| Formula | System | Functional | Remark | ¹⁷O quadrupole coupling constant [MHz] | Local spin population from Voronoi analysis [electrons] |
|---|---|---|---|---|---|
| ferroelectric orthorhombic hafnium oxide | Ti atom occupying a Hf lattice site (Ti_Hf), charge +2, spin 1, about C1 symmetry, nucleus: O with 3 Hf at 2.02 to 2.22 Å, 2.66 Å from the atom with the most spin | r2SCAN on HSE06 geometries | a lower, rearranged state exists; the electron may be partly the host's own | 1.86 | 0.079 |